According to DFT-PBEsol, In4PAsN2 (P-42m) has a G_VRH of 31.03 GPa, a Young's modulus (Voigt–Reuss–Hill average) of 83.17 GPa, an elastic constant C11 of 119.2 GPa, an elastic constant C12 of 71.56 GPa, an elastic constant C13 of 72.77 GPa and an elastic constant C33 of 109.0 GPa. At the SevenNet-0 (machine-learned potential) level, intermetallic MgIrZn2 (P4/mmm, No. 123) shows a G_VRH of 19.85 GPa, a Young's modulus (Voigt–Reuss–Hill average) of 56.64 GPa, an elastic constant C11 of 149.7 GPa, an elastic constant C12 of 129.8 GPa, an elastic constant C13 of 118.2 GPa and an elastic constant C33 of 136.9 GPa. According to DFT (r2SCAN), AlGaPAs (R3m, No. 160) has a G_VRH of 49.97 GPa, a Young's modulus (Voigt–Reuss–Hill average) of 124.4 GPa, an elastic constant C11 of 156.5 GPa, an elastic constant C12 of 48.05 GPa and an elastic constant C13 of 38.85 GPa. At the PET-OMAD-S (machine-learned potential) level, the silver gallium oxide AgGaO2 (C2/m, No. 12) shows a G_VRH of 45.80 GPa, a Young's modulus (Voigt–Reuss–Hill average) of 124.5 GPa, a highest zone-center phonon frequency of the computed cell of 639.8 cm⁻¹, a Poisson's ratio from the Hill-averaged bulk and shear moduli of 0.359, a polycrystalline P-wave velocity of 5.348 km s⁻¹ and a shear sound speed (polycrystalline) of 2.506 km s⁻¹.